Relaxed structures from a DFT study of CH3CH(CH3)OH adsorbed on Mo(110) precovered with 3.6 PF3 per nm²

They can include metastable forms and reference structures, such as a clean host or a free molecule. Learned potentials proposed many of the starting structures, and made any amorphous part.

A slab (C3F12H8Mo64OP4), relaxed in rev-vdW-DF2 with the first 32 atoms held:
92
Lattice="10.9074 0 0 -3.6358 10.2836 0 0 0 25" pbc="T T F"
Mo 0 0 6
Mo 2.727 0 6
Mo 5.454 0 6
Mo 8.181 0 6
Mo -0.909 2.571 6
Mo 1.818 2.571 6
Mo 4.545 2.571 6
Mo 7.272 2.571 6
Mo -1.818 5.142 6
Mo 0.909 5.142 6
Mo 3.636 5.142 6
Mo 6.363 5.142 6
Mo -2.727 7.713 6
Mo 0 7.713 6
Mo 2.727 7.713 6
Mo 5.454 7.713 6
Mo 0.909 1.285 8.226
Mo 3.636 1.285 8.226
Mo 6.363 1.285 8.226
Mo 9.089 1.285 8.226
Mo 0 3.856 8.226
Mo 2.727 3.856 8.226
Mo 5.454 3.856 8.226
Mo 8.181 3.856 8.226
Mo -0.909 6.427 8.226
Mo 1.818 6.427 8.226
Mo 4.545 6.427 8.226
Mo 7.272 6.427 8.226
Mo -1.818 8.998 8.226
Mo 0.909 8.998 8.226
Mo 3.636 8.998 8.226
Mo 6.363 8.998 8.226
Mo 0.006 0.019 10.439
Mo 4.569 2.582 10.439
Mo 7.276 2.572 10.409
Mo 5.452 7.698 10.443
Mo 1.797 10.266 10.441
Mo 8.184 0.003 10.477
Mo 1.83 2.565 10.475
Mo 9.991 2.569 10.477
Mo 0.897 5.145 10.47
Mo 3.63 5.148 10.479
Mo 6.364 5.149 10.481
Mo -1.812 5.162 10.46
Mo -2.727 7.714 10.489
Mo 0.01 7.706 10.473
Mo 2.724 7.702 10.484
Mo -0.921 10.268 10.47
Mo 0.871 1.28 12.628
Mo 9.096 1.297 12.617
Mo 0.02 3.846 12.593
Mo 2.715 3.825 12.558
Mo 5.446 3.834 12.611
Mo -0.875 6.419 12.648
Mo 4.541 6.363 12.645
Mo 7.216 6.417 12.639
Mo -1.813 8.978 12.594
Mo 0.937 9.009 12.628
Mo 3.641 9.04 12.57
Mo 3.629 1.228 12.688
Mo 6.378 1.317 12.652
Mo 8.201 3.918 12.673
Mo 1.815 6.488 12.67
Mo 6.347 8.976 12.658
O 3.178 6.395 14.572
P 2.741 1.031 14.821
P 8.95 4.567 14.768
P 6.626 1.258 14.991
F -1.322 6.101 15.03
H 3.302 7.266 15.017
P 6.187 8.633 14.961
F 1.143 1.41 15.072
H 2.793 4.439 15.068
F -0.705 3.86 15.516
H 5.197 4.955 15.578
F -0.991 9.935 15.625
F 8.083 1.228 15.657
C 3.066 5.339 15.656
F 6.815 7.333 15.666
F 4.733 8.454 15.697
F 6.024 0.053 15.85
F 6.068 2.421 15.923
H 1.006 5.905 16.017
F 6.741 9.666 16.027
F 3.225 1.908 16.07
F 8.046 4.63 16.082
C 4.407 5.157 16.319
C 1.938 5.742 16.575
H 4.691 6.045 16.902
H 4.357 4.293 16.997
H 2.195 6.659 17.13
H 1.762 4.94 17.306

A slab (C3F12H8Mo64OP4), relaxed in rev-vdW-DF2 with the first 32 atoms held:
92
Lattice="10.9074 0 0 -3.6358 10.2836 0 0 0 25" pbc="T T F"
Mo 0 0 6
Mo 2.727 0 6
Mo 5.454 0 6
Mo 8.181 0 6
Mo -0.909 2.571 6
Mo 1.818 2.571 6
Mo 4.545 2.571 6
Mo 7.272 2.571 6
Mo -1.818 5.142 6
Mo 0.909 5.142 6
Mo 3.636 5.142 6
Mo 6.363 5.142 6
Mo -2.727 7.713 6
Mo 0 7.713 6
Mo 2.727 7.713 6
Mo 5.454 7.713 6
Mo 0.909 1.285 8.226
Mo 3.636 1.285 8.226
Mo 6.363 1.285 8.226
Mo 9.089 1.285 8.226
Mo 0 3.856 8.226
Mo 2.727 3.856 8.226
Mo 5.454 3.856 8.226
Mo 8.181 3.856 8.226
Mo -0.909 6.427 8.226
Mo 1.818 6.427 8.226
Mo 4.545 6.427 8.226
Mo 7.272 6.427 8.226
Mo -1.818 8.998 8.226
Mo 0.909 8.998 8.226
Mo 3.636 8.998 8.226
Mo 6.363 8.998 8.226
Mo 8.176 0.006 10.419
Mo 4.544 2.548 10.445
Mo -0.889 2.586 10.45
Mo 6.382 5.158 10.438
Mo 0.009 7.732 10.442
Mo 2.717 0.005 10.478
Mo 5.458 0.01 10.482
Mo 1.816 2.565 10.483
Mo 7.271 2.569 10.496
Mo 0.9 5.146 10.466
Mo 3.641 5.137 10.472
Mo 9.082 5.125 10.457
Mo -2.722 7.709 10.472
Mo 2.718 7.698 10.453
Mo 5.447 7.717 10.479
Mo 7.266 10.282 10.478
Mo 3.645 1.238 12.649
Mo 6.317 1.27 12.649
Mo 9.092 1.255 12.645
Mo 0.019 3.837 12.629
Mo 8.164 3.847 12.627
Mo 2.735 3.898 12.555
Mo -0.963 6.386 12.646
Mo 1.813 6.437 12.63
Mo 4.586 6.444 12.61
Mo 7.254 6.413 12.611
Mo -1.825 8.976 12.624
Mo 0.881 8.994 12.592
Mo 6.353 8.972 12.605
Mo 0.917 1.337 12.663
Mo 5.454 3.847 12.655
Mo 3.596 8.94 12.677
O 2.173 1.355 14.639
H -2.583 9.215 14.732
P -1.043 5.496 14.78
P 2.888 8.196 14.762
H 2.258 2.289 14.945
P 4.866 4.023 14.888
P 8.988 0.924 14.959
F 2.188 6.681 14.984
H -0.778 8.985 15.072
F 0.031 4.317 15.21
F 3.26 3.87 15.328
F 8.598 4.697 15.39
C -1.74 9.359 15.46
F 1.694 8.912 15.597
F 5.986 9.88 15.624
F 7.623 0.871 15.787
F 5.086 5.334 15.766
C 1.979 0.516 15.886
F 9.731 1.925 15.962
F 5.361 2.999 16.008
F 3.829 8.024 16.037
F -0.777 6.357 16.103
H 1.012 0.854 16.288
H -2.015 8.72 16.311
H 4.082 0.57 16.398
C 3.109 0.81 16.847
H 3.107 1.862 17.163
H 2.983 0.188 17.745

A slab (C3F12H8Mo64OP4), relaxed in rev-vdW-DF2 with the first 32 atoms held:
92
Lattice="10.9074 0 0 -3.6358 10.2836 0 0 0 25" pbc="T T F"
Mo 0 0 6
Mo 2.727 0 6
Mo 5.454 0 6
Mo 8.181 0 6
Mo -0.909 2.571 6
Mo 1.818 2.571 6
Mo 4.545 2.571 6
Mo 7.272 2.571 6
Mo -1.818 5.142 6
Mo 0.909 5.142 6
Mo 3.636 5.142 6
Mo 6.363 5.142 6
Mo -2.727 7.713 6
Mo 0 7.713 6
Mo 2.727 7.713 6
Mo 5.454 7.713 6
Mo 0.909 1.285 8.226
Mo 3.636 1.285 8.226
Mo 6.363 1.285 8.226
Mo 9.089 1.285 8.226
Mo 0 3.856 8.226
Mo 2.727 3.856 8.226
Mo 5.454 3.856 8.226
Mo 8.181 3.856 8.226
Mo -0.909 6.427 8.226
Mo 1.818 6.427 8.226
Mo 4.545 6.427 8.226
Mo 7.272 6.427 8.226
Mo -1.818 8.998 8.226
Mo 0.909 8.998 8.226
Mo 3.636 8.998 8.226
Mo 6.363 8.998 8.226
Mo 0.004 0.025 10.44
Mo 7.295 2.589 10.445
Mo 0.91 5.158 10.443
Mo 5.444 7.702 10.44
Mo 1.824 10.277 10.405
Mo 1.815 2.576 10.466
Mo 4.552 2.564 10.458
Mo 9.984 2.558 10.458
Mo -1.812 5.143 10.487
Mo 3.628 5.148 10.477
Mo 6.357 5.152 10.472
Mo 0.002 7.687 10.466
Mo 2.729 7.711 10.492
Mo 8.179 7.713 10.481
Mo -0.898 10.28 10.472
Mo 4.544 10.283 10.487
Mo 0.918 1.266 12.596
Mo 3.616 1.278 12.61
Mo 6.348 1.285 12.635
Mo 2.723 3.805 12.563
Mo 5.462 3.846 12.592
Mo 8.161 3.869 12.611
Mo 7.236 6.415 12.614
Mo -1.837 9.023 12.595
Mo 3.646 9.019 12.597
Mo 6.354 8.982 12.648
Mo 9.096 1.3 12.661
Mo -0.045 3.804 12.672
Mo -0.881 6.426 12.654
Mo 1.825 6.429 12.67
Mo 4.531 6.376 12.654
Mo 0.887 8.959 12.672
O 3.175 6.295 14.625
P -0.477 3.019 14.815
P 0.155 8.37 14.79
P 6.399 8.555 14.947
P 6.078 1.401 14.965
H 3.062 4.269 14.962
F 9.407 1.737 15.08
F -0.616 6.924 15.09
H 3.14 7.138 15.134
H 5.383 5.036 15.469
F 7.112 7.237 15.542
F 4.62 1.488 15.64
C 3.224 5.151 15.621
F -0.88 9.203 15.684
F 0.657 2.428 15.788
F 6.701 2.613 15.798
F 5.024 8.333 15.771
F 6.618 0.249 15.923
F -1.163 3.919 15.949
F 1.204 8.153 16.004
F 7.042 9.562 15.988
H 1.121 5.383 16.103
C 4.597 5.091 16.24
C 2.091 5.284 16.607
H 4.67 4.188 16.864
H 4.787 5.97 16.873
H 2.062 4.376 17.226
H 2.241 6.149 17.27

A slab (C3F12H8Mo64OP4), relaxed in rev-vdW-DF2 with the first 32 atoms held:
92
Lattice="10.9074 0 0 -3.6358 10.2836 0 0 0 25" pbc="T T F"
Mo 0 0 6
Mo 2.727 0 6
Mo 5.454 0 6
Mo 8.181 0 6
Mo -0.909 2.571 6
Mo 1.818 2.571 6
Mo 4.545 2.571 6
Mo 7.272 2.571 6
Mo -1.818 5.142 6
Mo 0.909 5.142 6
Mo 3.636 5.142 6
Mo 6.363 5.142 6
Mo -2.727 7.713 6
Mo 0 7.713 6
Mo 2.727 7.713 6
Mo 5.454 7.713 6
Mo 0.909 1.285 8.226
Mo 3.636 1.285 8.226
Mo 6.363 1.285 8.226
Mo 9.089 1.285 8.226
Mo 0 3.856 8.226
Mo 2.727 3.856 8.226
Mo 5.454 3.856 8.226
Mo 8.181 3.856 8.226
Mo -0.909 6.427 8.226
Mo 1.818 6.427 8.226
Mo 4.545 6.427 8.226
Mo 7.272 6.427 8.226
Mo -1.818 8.998 8.226
Mo 0.909 8.998 8.226
Mo 3.636 8.998 8.226
Mo 6.363 8.998 8.226
Mo 0.018 0.013 10.446
Mo 3.622 5.126 10.448
Mo 9.076 5.118 10.446
Mo 0.913 5.159 10.447
Mo 0.006 7.728 10.433
Mo 5.438 7.722 10.425
Mo 8.186 0.004 10.487
Mo 1.808 2.576 10.479
Mo 4.547 2.57 10.466
Mo 7.273 2.571 10.461
Mo 9.996 2.555 10.47
Mo 6.356 5.148 10.475
Mo 2.733 7.724 10.495
Mo 8.175 7.713 10.482
Mo -0.901 10.273 10.47
Mo 1.83 10.275 10.479
Mo 0.947 1.24 12.63
Mo 3.65 1.284 12.57
Mo 6.358 1.321 12.63
Mo 9.088 1.292 12.603
Mo 2.729 3.838 12.641
Mo 5.486 3.862 12.597
Mo 8.171 3.881 12.614
Mo -0.911 6.433 12.643
Mo 1.778 6.385 12.563
Mo 7.27 6.411 12.619
Mo -1.79 8.994 12.613
Mo 6.335 8.976 12.645
Mo -0.057 3.815 12.678
Mo 4.487 6.366 12.68
Mo 0.907 9.025 12.665
Mo 3.611 8.966 12.675
O 2.226 8.953 14.663
H 5.642 1.501 14.791
P -0.098 2.809 14.762
P 3.997 5.51 14.773
H 7.359 0.816 14.886
F 2.934 4.248 15.038
P -0.928 6.544 14.983
H 2.335 8.043 15.029
P 6.347 8.666 14.971
F 0.974 1.579 15.082
F 9.54 1.974 15.346
C 6.391 0.942 15.41
H 3.727 0.047 15.626
F 6.699 7.251 15.632
F -1.425 7.882 15.712
F 5.059 4.902 15.81
F 0.436 6.455 15.823
F 5.008 8.883 15.841
F -1.768 5.547 15.888
F 3.263 6.439 15.903
F 7.265 9.53 15.935
C 2.199 9.897 15.854
F 0.217 3.541 16.138
H 6.589 1.596 16.273
C 0.794 9.978 16.401
H 2.884 9.428 16.573
H 0.445 9.01 16.779
H 4.41 0.416 17.232
